| Compound | Space group | Case | Theory | Remark | Formation energy [eV] |
|---|---|---|---|---|---|
| Ta3WTi2C6 | P-1 | neutral Ta vacancy (site 1 of 2), 24-atom cell, from the pure elements | r2SCAN+D3(BJ)-ATM | doubtful: it includes the strain energy of another functional's geometry | 5.24 |
| MgZn2S3 | P63mc | neutral Mg interstitial, 36-atom cell, from the pure elements | DFT (r2SCAN) | - | 2.20 |
| MnPd14Ga | P4/mmm | neutral N interstitial, 32-atom cell, from the pure elements | hybrid DFT (HSE06) | doubtful: it includes the strain energy of another functional's geometry | 2.13 |
| Ti5VAu2 | P-4m2 | neutral Au-on-V antisite, 32-atom cell, from the pure elements | vdW-DF3-opt1 | - | -0.29 |
| Y8As3Te4Se | R-3m | neutral vacancy on the Y sublattice (VY) (next to 3 As and 3 Te), 32 atoms per supercell, pure elements as reference | r2SCAN+SOC | doubtful: it includes the strain energy of another functional's geometry | 2.23 |
| TaW2S6 | Cm | neutral vacancy on the S sublattice (VS) (site 4 of 6), 27 atoms per supercell, pure elements as reference | optB88-vdW | doubtful: it includes the strain energy of another functional's geometry | 3.31 |
| BaPtIrGe2 | I-4m2 | neutral Pt antisite on the Ir site (PtIr), 25 atoms per supercell, pure elements as reference | DFT (PBEsol) | - | -0.17 |
| Ca2Ni3AlSi4 | P-4m2 | neutral vacancy on the Si sublattice (VSi) (site 3 of 3), 30 atoms per supercell, pure elements as reference | r2SCAN+rVV10 | doubtful: it includes the strain energy of another functional's geometry | 2.09 |